First-principles data

At the PET-OMat-S (machine-learned potential) level, a neutral vacant Se site (site 1 of 2) in Cd2SSe (R3m, #160) (32-atom cell, chemical potentials of the pure elements) shows a formation energy of 2.66 eV.